Calculated properties

We ran r2SCAN on a neutral boron vacancy (V(B)) in WB2 (tungsten diboride) (space group R-3m) (simulation box of 36 atoms) and found that its density of states within about 0.4 eV of the Fermi energy is 0.214 states/eV per atom.
When an yttrium dopant on a lanthanum site (Y(La)) in La3IrIn3Sn2 (space group P-62m) (x_Y = 16.7%) is calculated with PBEsol, the density of states within about 0.4 eV of the Fermi energy is 0.396 states/eV per atom.
We ran OFR2 on a neutral Mo vacancy (next to 4 Se and 2 Te) in TaMoSe3Te (space group Pmm2) (24-atom cell) (remark: doubtful: the cells may differ in a second way, such as a distortion that only some of them made, so their differences needn't come from the stated change) and found that its density of states within about 0.4 eV of the Fermi energy is 0.428 states/eV per atom.
When Be3Zn3SiGe5As12 (space group C2) is calculated with r2SCAN, the volume per atom is 21.0 Å3/atom.
When Fe7Co (space group I4/mmm) is calculated with BEEF-vdW, the density of states within about 0.4 eV of the Fermi energy is 0.809 states/eV per atom, the spin polarization P close to the Fermi level is 17.95 % and the highest spin moment of any atom is 2.421 μ_B.
We ran MACE-MPA-0 (machine-learned potential) on Cr substituting for Fe (9-fold site) in Fe3Al4 (space group I4/mmm) (1 in 15) and found that its substitutional energy is 0.46 eV.
We ran LDA on a neutral niobium-on-germanium antisite (Nb(Ge)) (next to 3 Nb and 6 Pd) in NbPdGe (space group P-62m) (simulation box of 27 atoms) (remark: doubtful: the average over energy may be far from the value at the Fermi level itself, and can even change the other way) and found that its density of states within about 0.4 eV of the Fermi energy is 0.765 states/eV per atom.
When a neutral chlorine vacancy (V(Cl)) (6-fold site) in RbCuCl3 (rubidium copper trichloride) (space group I4/mmm) (simulation box of 40 atoms) is calculated with r2SCAN, the net spin magnetization integrated over the cell is 1 μ_B and the highest spin moment of any atom is 0.410 μ_B.
When Hf3Ti4CN6 (space group R3m) is calculated with HSE06, the formation enthalpy is -1.67 eV atom⁻¹.
When a (0001)-oriented Ni3AuBi8 surface (space group R-3) (7.5 Å thick layer) is calculated with PBEsol (remark: doubtful: the cells may differ in a second way, such as a distortion that only some of them made, so their differences needn't come from the stated change), the surface energy is 0.79 J/m².
We ran PBEsol on SrMgCuF8 (space group Cm) (remark: doubtful: the gap is so narrow that the bands may be inverted) and found that its electron effective mass is 4.11 m₀.
We ran r2SCAN on a (100)-oriented Zn5SSe2Te2 surface (space group I-4m2) (4.1 Å thick layer) and found that its conduction band minimum below the vacuum level is 3.20 eV.
When Zr2B (space group R3m) is calculated with r²SCAN-L, the density of states within about 0.4 eV of the Fermi energy is 0.802 states/eV per atom.
When a (010)-oriented Fe4ZnGa surface (space group C2/m) (8.1 Å thick layer) is calculated with r2SCAN, the work function Φ is 4.70 eV.
We ran HSE06 on the (110) surface of Mg3Pd2In (space group P4/mmm) (8.7 Å film) and found that its calculated E_gap is 0.00 eV.
When a tin dopant on a tantalum site (Sn(Ta)) in TaMoN (space group P4/nmm) (1/8 substitution) is calculated with r²SCAN+rVV10, the density of states within about 0.4 eV of the Fermi energy is 0.283 states/eV per atom.
When B substituting for C (site 2 of 2) in Y2C2Se (space group P-1) (1 in 12) is calculated with PBEsol, the density of states within about 0.4 eV of the Fermi energy is 0.287 states/eV per atom.
We ran r2SCAN on a neutral indium vacancy (V(In)) in La3In4Ge (space group I4/mcm) (32-atom cell, μi = μi(pure element)) and found that its energy of formation is 1.38 eV.
When a (11-20)-oriented Mg3Au2Ag2 surface (space group R-3m) (9.2 Å thick layer) is calculated with LDA (remark: doubtful: it includes the strain energy of another functional's geometry), the surface energy is 1.28 J/m².
We ran vdW-DF-cx on A15 V3Au (space group Pm-3n) and found that its density of states within about 0.4 eV of the Fermi energy is 1.427 states/eV per atom.
We ran PET-MAD-S 1.6 (machine-learned potential) on a neutral tantalum vacancy (V(Ta)) in a sheet of TaNbAgS4 (28-atom cell, μi = μi(pure element)) and found that its energy of formation is 4.64 eV.
We ran LDA on Ta substituting for Zr in ZrPd2Cu (space group Pmmn) (1 in 8) and found that its density of states within about 0.4 eV of the Fermi energy is 0.439 states/eV per atom.
We ran PET-OMat-S (machine-learned potential) on Ru5Ir3AgCu (space group P3m1) and found that its elastic stiffness coefficient c44 is 81.05 GPa and its Poisson's ratio νH in the Hill approximation is 0.298.
We ran PBEsol on FrKCl2 (space group R-3m) (remark: without LO-TO splitting) and found that its top zone-centre optical mode is 143 cm-1.